Crystal  Symmetry  Case  Functional  Remark  net magnetic moment μ [μB per atom]  experimental value
NiPt3Fe2  C2/m  -  PBEsol+SOC  -  1.3  -
Cr3Sr2As2O2  I-4m2  (001) in-plane biaxial strain of -1%  HSE  -  0.4  -
AlB2-type chromium diboride  P6/mmm  [1-100], [11-20] shear strain component = +1.5%  LDA  -  0.0  -
VNb2Pt  P42/mmc  -  r²SCAN  -  0.2  -
MnTiBaSb2O  Pmmm  -  BEEF-vdW  -  0.5  -
RhAu  P-6m2  using the IrRh cell parameters  GGA-PBEsol  -  0.2  -
ZrNiF6  Fm-3m  (001) in-plane biaxial strain of +1.5%  GGA-PBEsol  -  0.2  -
Fe2P2O7 (iron(II) pyrophosphate)  C2/m  -  mTASK  -  0.7  -
HgMn3Te4  P1  -1.5% strain applied along the [010] axis  HSE12s  -  0.0  -
AgPdTi2  Fm-3m  using the Sc2PdAg cell parameters  GGA-PBEsol  -  0.4  -
BaMn2Sb2  I4/mmm  +2% uniaxial strain along [100]  r²SCAN  not the ground state  1.9  -
BiFe4As  Imma  -  GGA-PBEsol  -  1.6  -
L12 Pd3Fe  -  under 5 GPa pressure  r2SCAN+SOC  -  1.1  Pd3Fe (Cu3Au type, Pm-3m) at ambient pressure: saturation moment per atom 1 μB (approximate value)
wolframite-type nickel molybdate  -  (001) in-plane biaxial strain of -3%  M05  not the ground state  0.3  -
CrWTiC3  P3m1  using the TiWTaC3 cell parameters  N12  -  0.3  -
Ni3Ag2Co3  P3m1  -  HSE12s  doubtful: the cell isn't fully relaxed  1.3  -